Cu$_{3}$La$_{4}$O$_{12}$W (space group P2$_{1}$/c) / r²SCAN+U / largest atomic magnetic moment 0.65 Bohr magnetons / spontaneous magnetization 0.00 T / lowest energy among non-FM spin configurations, referenced to FM -64 meV per magnetic atom
O$_{5}$SiTi$_{2}$ (space group I4$_{1}$/amd) / r²SCAN+U / largest atomic magnetic moment 0.63 Bohr magnetons / spontaneous magnetization 0.00 T